Q: What does hybrid DFT (HSE06) give for La₈P₄S₃ [C2/m, no. 12]?
A: The computed energy gap is 0.00 eV.

Task: estimate the r2SCAN+rVV10 result for Bi₄Te₂O₉Br₂ [P4mm, no. 99].
Answer: tellurium 5p occupation number per atom 1.9, VBM-referenced center of mass of the occupied Te 5p partial DOS -4.46 eV, bromine 4p occupation number per atom 5.5, VBM-referenced center of mass of the occupied Br 4p partial DOS -1.47 eV, oxygen 2p occupation number per atom 5.0 and VBM-referenced center of mass of the occupied O 2p partial DOS -2.74 eV

Task: estimate the r2SCAN + SOC result for MnCo₂ [Fd3̄m, no. 227].
Answer: μ_orb of Mn (spins ∥ a) 0.007 μB and μ_orb of Co (spins ∥ a) 0.077 μB

Q: What does DFT (r2SCAN) give for Y₂Cu₃AgAl₄ [P4̄m2, no. 115]?
A: The computed energy gap is 0.00 eV.

Task: estimate the DFT (r2SCAN) result for Ca₂RhO₄ [Cmmm, no. 65].
Answer: EFG Vzz (Ca) -3.39 ×10²¹ V/m², (Vxx − Vyy)/Vzz at the Ca site 0.53, Ca quadrupolar coupling magnitude 3.34 MHz, position of the highest-frequency peak in the calcium NQR spectrum 0.695 MHz, EFG Vzz (Rh) 4.16 ×10²¹ V/m² and (Vxx − Vyy)/Vzz at the Rh site 0.57

Q: What does DFT (r2SCAN) give for Na₂Ca₂IrO₆ [C2/m, no. 12]?
A: The hull distance is 55 meV per atom, the cohesive energy (E_coh) is 4.75 eV per atom, the mass density is 4.46 g/cc and the formation energy E_f calculated with spin–orbit coupling (SOC) is -1.988 eV per atom.

Q: What does hybrid DFT (HSE06) give for K3Li(SeO3)2 [P-3m1]?
A: The computed direct gap Eg^dir is 5.61 eV and the computed energy gap including spin-orbit interaction is 5.50 eV.

Task: estimate the DFT (r2SCAN) result for KLiPbF₆ [P3̄1c, no. 163].
Answer: Li quadrupolar coupling magnitude 0.044 MHz, position of the highest-frequency peak in the lithium NQR spectrum 0.022 MHz, EFG Vzz (Pb) 6.82 ×10²¹ V/m², (Vxx − Vyy)/Vzz at the Pb site 0.00, EFG Vzz (F) 12.7 ×10²¹ V/m² and (Vxx − Vyy)/Vzz at the F site 0.14

Q: What does DFT (r2SCAN) give for Ba₂Sr₂In₂N [I4₁/amd, no. 141]?
A: The mean Ba Bader volume is 29.7 Å³, the mean Sr Bader volume is 22.6 Å³, the mean In Bader volume is 49.8 Å³ and the mean N Bader volume is 20.9 Å³.

Task: estimate the DFT (r2SCAN) result for Pt₅Ag₆ [C2/m, no. 12].
Answer: unscreened plasma frequency 5.09 eV, root mean square (RMS) electron velocity on the Fermi surface 5.43 ×10⁵ m/s, ρλ 12.1 ×10⁻¹⁶ Ω m², lowest Drude plasma frequency 3.97 eV, Drude plasma energy (maximum over directions) 6.35 eV and figure of merit ρλ along the optimal transport axis 8.47 ×10⁻¹⁶ Ω m²

Task: estimate the r2SCAN+rVV10 result for CdSnAsP [R3m, no. 160].
Answer: As quadrupolar coupling magnitude 90.4 MHz, position of the highest-frequency peak in the arsenic NQR spectrum 45.2 MHz, EFG Vzz (P) 7.72 ×10²¹ V/m² and (Vxx − Vyy)/Vzz at the P site 0.00

Q: What does r2SCAN+U shifted to the HSE06 gap give for GeVO(PO₄) [P1̄, no. 2]?
A: The direct optical absorption onset E_onset at 1 μm⁻¹ is 3.01 eV, the computed absorption onset energy minus bandgap is 0.05 eV, the direct optical absorption onset E_onset at 10 μm⁻¹ is 5.41 eV, the direct-transition absorption coefficient α(589 nm) is 0.00 per μm and the η_max of an ideal 0.5 μm thick solar cell (direct transitions only) is 3.5 %.